We ran r2SCAN on NH4CsF2 (Pnma) and found that its first-neighbor distance r(N–H) is 1.03 Å, its first-neighbor distance r(H–F) is 1.57 Å and its first-neighbor distance r(Cs–F) is 3.02 Å. When Ba$_{2}$CeYO$_{6}$ (P2$_{1}$/c) is calculated with r2SCAN, the first-neighbor distance r(Ce–O) is 2.22 Å, the first-neighbor distance r(Y–O) is 2.24 Å and the first-neighbor distance r(Ba–O) is 2.70 Å. When NbPdTe2 (P21/c) is calculated with HSE06, the computed bandgap is 0.00 eV. We ran HSE06 on Na$_{4}$Ca$_{2}$SiP$_{4}$ (Cc) and found that its computed minimum direct energy gap is 1.70 eV and its computed band gap including spin-orbit coupling is 1.70 eV. We ran r²SCAN+rVV10 on Rb$_{4}$TlNp$_{3}$Se$_{8}$ (R$\bar{3}$m) and found that its net magnetic moment μ is 0.00 μB per atom. When C$_{6}$H$_{5}$Cl$_{2}$NaO$_{4}$S (P2$_{1}$/c) is calculated with r²SCAN+rVV10, the average QTAIM charge of Na is 0.90 e, the average QTAIM charge of H is 0.31 e, the average QTAIM charge of C is 0.02 e, the average QTAIM charge of O is -1.38 e, the average QTAIM charge of S is 3.46 e and the average QTAIM charge of Cl is -0.23 e. When ScHfWO$_{6}$ (P4$_{2}$nm) is calculated with r²SCAN+U, the elastic constant C$_{11}$ is 282 GPa, the elastic constant C$_{12}$ is 192 GPa, the elastic constant C$_{13}$ is 162 GPa, the elastic constant C$_{33}$ is 405 GPa, the elastic constant C$_{44}$ is 103 GPa and the elastic constant C$_{66}$ is 203 GPa. When Pd3GaAs (Pmc21) is calculated with r2SCAN, the free-carrier plasma frequency is 4.06 eV, the rms band velocity at the Fermi level is 5.48 ×10⁵ m/s, the electrical resistivity times electron MFP is 17.3 ×10⁻¹⁶ Ω m², the ħω_p,min is 3.08 eV, the maximum plasma frequency is 4.73 eV and the product of bulk resistivity and mean free path (ρ$_{0λ}$) along the optimal axis is 13.3 ×10⁻¹⁶ Ω m². When NiSbBO5 (C2/c) is calculated with r²SCAN+U, the first-neighbor distance r(B–O) is 1.48 Å, the first-neighbor distance r(Ni–O) is 1.96 Å and the first-neighbor distance r(Sb–O) is 1.96 Å. We ran r²SCAN+U on Cs2NaPuCl6 (I4/m) and found that its first-neighbor distance r(Pu–Cl) is 2.71 Å, its first-neighbor distance r(Na–Cl) is 2.75 Å and its first-neighbor distance r(Cs–Cl) is 3.67 Å. When RbNa$_{4}$Cu$_{3}$F$_{12}$ (Im$\bar{3}$) is calculated with r2SCAN, the V/N is 13.1 Å³/atom. When Y$_{2}$TiIr$_{3}$ (P6$_{3}$/mmc) is calculated with r2SCAN, the shear modulus is 60.3 GPa, the E-modulus is 162 GPa, the Poisson ratio is 0.34, the crystal density is 12.2 g/cm³, the bulk modulus B is 174 GPa and the universal elastic anisotropy index is 2.0.